Calculated properties

* TiVPd10 [C2/m]: DFT (PBEsol) formation energy from the elements -0.36 eV atom⁻¹
* Ni2CuAl4 [I4/mmm]: r2SCAN meta-GGA near-Fermi-level density of states (DOS, window half-width ≈ 0.2 eV) 0.332 states/eV per atom, elastic stiffness coefficient c13 88.95 GPa, elastic stiffness coefficient c44 71.21 GPa
* cinnabar (HgS) [P3_221]: DFT-LDA hole effective mass m_h* harmonically averaged over directions 0.473 m0
* Cd2La3YO8 [Amm2]: r2SCAN meta-GGA formation energy from the elements -2.71 eV atom⁻¹
* WHf2Se3Te3 [Cm], at 4 GPa: r2SCAN+SOC near-Fermi-level density of states (DOS, window half-width ≈ 0.2 eV) 0.433 states/eV per atom
* Ti4CO2N [P4/mmm]: DFT (PBEsol) near-Fermi-level density of states (DOS, window half-width ≈ 0.4 eV) 0.489 states/eV per atom
* Ag6Si2O7 [P2/c]: SCAN calculated lowest direct bandgap 0.768 eV
* Mg3Nb2O8 [C2/m]: r2SCAN meta-GGA calculated lowest direct bandgap 4.900 eV
* MgIrZn2O6 [R3], at 10 gigapascals: r2SCAN meta-GGA volumetric strain -5.046 %
* Sr2CoGe [R3m], uniaxial strain ε = +2% along [0001]: r2SCAN+rVV10 average volume per atom 30.8 Å3/atom
* TlInZn2Bi2 [Cm]: PET-OMAD-S (machine-learned potential) formation energy from the elements 0.10 eV atom⁻¹
* Ba2Cu2Cd2Te5 [P1]: HISS calculated band gap 1.61 eV
* RbZnInCl6 [P312]: r2SCAN meta-GGA elastic stiffness coefficient c13 13.45 GPa, elastic stiffness coefficient c33 19.92 GPa, elastic stiffness coefficient c44 7.98 GPa, Poisson's ratio ν_H in the Hill approximation 0.320, longitudinal sound velocity v_l (polycrystalline) 3.240 km/s, polycrystalline transverse sound velocity 1.669 km/s
* Fe2CoPd3 [P2/m]: PET-OMat-S (machine-learned potential) average volume per atom 13.7 Å3/atom
* Zr6FeMg5 [Immm]: PET-OMat-S (machine-learned potential) average volume per atom 21.3 Å3/atom
* ordered Mg0.5Hg0.5S [C2/c]: r2SCAN meta-GGA average volume per atom 22.1 Å3/atom
* Ti2GaN [R-3m]: HSE06 hybrid DFT formation energy from the elements -1.25 eV atom⁻¹
* Ga4NPAs2 [C2]: SOGGA11 configurational energy (P-4m2 ordering taken as zero) -4.376 meV/atom
* Nb6MoCo5 [Immm]: r2SCAN meta-GGA average volume per atom 15.0 Å3/atom
* VFe2Pd6 [Fmmm]: r2SCAN meta-GGA (remark: doubtful) formation energy from the elements -0.24 eV atom⁻¹
* IrBiS [P2_13], uniaxial strain ε = -1.2% along [001]: HSE06 hybrid DFT calculated density 12.49 g/cc, ⟨d_NN⟩ 2.490 Å, d_min(S–first shell) 2.431 Å, longest S bond length in the first coordination shell 2.607 Å, mean transverse normal strain 0.244 % [experimental value: unstrained IrBiS (pyrite type, P213): density 12.41 g/cm³ (298 K, ordered, X-ray density)]
* VO2 [Pa-3]: PBEsol+DMFT largest long-lived d-shell local moment in the paramagnetic state 0.988 μB, largest instantaneous d-shell moment m_inst 1.547 μB, effective mass enhancement 6.134
* Ir7Al3 [C2/m]: MACE-MPA-0 (machine-learned potential) (remark: without LO-TO splitting) highest phonon wavenumber at q = 0 (without LO–TO splitting) 342 1/cm
* ordered Pt2AuSe1.5S1.5 [P3m1]: r2SCAN meta-GGA formation energy from the elements -0.33 eV atom⁻¹
* RhPt5 [P4/mmm], +4.5% biaxial strain in the (001) plane: r2SCAN meta-GGA calculated band gap 0.00 eV
* Na5AgAs2S8 [Pm], uniaxial strain ε = +1.5% along [010]: DFT (PBEsol) m_e* 0.38 m0
* Fe2NiZnC [P4/mmm], ferromagnetic alignment: rMS-RPBEl (remark: doubtful) average volume per atom 10.9 Å3/atom
* In3HfRh8 [P3m1]: BLYP average volume per atom 17.7 Å3/atom
* PtPdCuGa [P4mm]: PET-OMAD-S (machine-learned potential) elastic stiffness coefficient c44 78.40 GPa, Poisson's ratio ν_H in the Hill approximation 0.352, longitudinal sound velocity v_l (polycrystalline) 4.353 km/s, polycrystalline transverse sound velocity 2.078 km/s, Debye temperature Θ_D from the average sound velocity 290.9 K
* ordered Sc0.25Al0.75N [R3m], ε_biax = -2.25% in the (11-20) plane, all other strains zero: r2SCAN meta-GGA strain energy E_s 17.97 meV/atom, mean in-plane stress (negative in compression) -11.34 GPa
* NaPbTiBiO6 [F-43m]: WC average volume per atom 13.0 Å3/atom
* monoclinic WO3 [P2_1/c], +3% shear deformation between [010] and [001]: r2SCAN meta-GGA hole effective mass m_h* harmonically averaged over directions 1.727 m0, strain energy E_s 2.323 meV/atom, shear stress component 1.047 GPa